r2SCAN predicts that tetragonal TlBC4N4 (space group I-4m2, tetragonal) has a ΔHf of 0.23 eV per atom.
r2SCAN predicts that CsAsO3 (space group Cmc21) has a ΔHf of -1.67 eV per atom.
r2SCAN predicts that tetragonal Cs2AlH5 (space group I4mm, tetragonal) has a ΔHf of -0.31 eV per atom.
r2SCAN gives tetragonal Hg2ZrF8 (space group I-42m, tetragonal) a ΔHf of -2.70 eV per atom.
r2SCAN predicts that Hf3CN2 (space group P-3m1) has a ΔHf of -1.67 eV per atom.
r2SCAN predicts that tetragonal TiGaAl (space group I4_1/amd, tetragonal) has a ΔHf of -0.48 eV per atom.
r2SCAN gives orthorhombic Zr2Be2SiB (space group Pmmm, orthorhombic) (without spin polarization) a ΔHf of -0.70 eV per atom.
r2SCAN+rVV10 gives tetragonal KMn2AuP2 (space group I4mm, tetragonal) a ΔHf of -0.57 eV per atom.
r2SCAN predicts that tetragonal Y2CO (space group I4_1/amd, tetragonal) has a ΔHf of -1.97 eV per atom.
r2SCAN+rVV10 gives tetragonal YGaS (space group P4/nmm, tetragonal) a ΔHf of -1.47 eV per atom.
r2SCAN+U gives monoclinic Li5VO2F4 (space group C2/m, monoclinic) a ΔHf of -2.94 eV per atom.
r2SCAN+rVV10 predicts that Na6O2(O2) (space group Immm) has a ΔHf of -1.26 eV per atom.
r2SCAN gives trigonal Ti2W (space group P-3m1, trigonal) a ΔHf of 0.01 eV per atom.
HSE06 predicts that molybdomenite (PbSeO3) has a ΔHf of -0.99 eV per atom. Experimentally, it has a formation enthalpy of -537.6 kJ/mol (monoclinic, 298 K).
r2SCAN gives orthorhombic NaSn (space group Cmcm, orthorhombic) a ΔHf of -0.21 eV per atom. Experimentally, NaSn (I41/acd) has a formation enthalpy of -12 kcal/mol (298 K).
PBEsol gives tetragonal ZnCN2 (space group P4_2/mmc, tetragonal) a ΔHf of -0.04 eV per atom.
r2SCAN gives NaZrTcH6 (space group R-3m) a ΔHf of -0.42 eV per atom.
r2SCAN+rVV10 gives Lu2GeTe (space group R-3m) a ΔHf of -1.27 eV per atom.
HSE06 gives rhombohedral LiCuS (space group R-3m, rhombohedral) a ΔHf of -0.86 eV per atom.
HSE06 gives Ca2HgAs2 (space group Cmc21) a ΔHf of -0.96 eV per atom.
r2SCAN predicts that tetragonal LaCu4AuP2 (space group P4/mmm, tetragonal) has a ΔHf of -0.44 eV per atom.
r2SCAN+D4 gives Ge2AsP (space group Pnma) a ΔHf of -0.02 eV per atom.
HSE06 gives rhombohedral AgCdBr3 (space group R-3, rhombohedral) a ΔHf of -0.80 eV per atom.
r2SCAN gives monoclinic Si2ON2 (space group Cc, monoclinic) a ΔHf of -1.76 eV per atom. As measured, Si2ON2 (sinoite, Cmc21) has a formation enthalpy of -887.5 kJ/mol (298.15 K).